Calculated properties

baddeleyite (zirconium(IV) oxide), carbon–aluminum complex (C_{O}–Al_{Zr}), charge +2, spin 1/2, on the O site with 3 Zr at a mean 2.09 Å, about C1 symmetry, nucleus: O with 1 C at 1.34 Å and 2 Zr at 2.10 to 2.36 Å, 1.34 Å from the atom with the most spin; DD-PBE0 on HSE06 geometries; isotropic ¹⁷O hyperfine coupling a: -9.18 MHz; axial ¹⁷O hyperfine coupling b (A∥ = a + 2b): -18.6 MHz; quadrupole coupling eQVzz/h of ¹⁷O: -6.90 MHz; net spin on the atom (in its Voronoi cell): 0.111 electrons
polar orthorhombic hafnium(IV) oxide (Pca21, no. 29), nitrogen–aluminum complex (N_{O}–Al_{Hf}), charge +1, spin 1/2, on the O site with 3 Hf at a mean 2.10 Å, about C1 symmetry, nucleus: O with 3 Hf at 2.03 to 2.13 Å, 2.59 Å from the atom with the most spin; DD-PBE0 on HSE06 geometries (remark: the electron may be partly the host's own); isotropic ¹⁷O hyperfine coupling a: -9.60 MHz; axial ¹⁷O hyperfine coupling b (A∥ = a + 2b): -5.39 MHz; quadrupole coupling eQVzz/h of ¹⁷O: 1.74 MHz; net spin on the atom (in its Voronoi cell): 0.031 electrons
sapphire (aluminum(III) oxide), zinc–fluorine complex (Zn_{Al}–F_{O}), charge +1, spin 1/2, about C1 symmetry, nucleus: O with 3 Al at 1.91 to 2.00 Å, with the most spin; PBEsol on HSE06 geometries; isotropic ¹⁷O hyperfine coupling a: -21.7 MHz; axial ¹⁷O hyperfine coupling b (A∥ = a + 2b): -70.7 MHz; quadrupole coupling eQVzz/h of ¹⁷O: -6.52 MHz; net spin on the atom (in its Voronoi cell): 0.453 electrons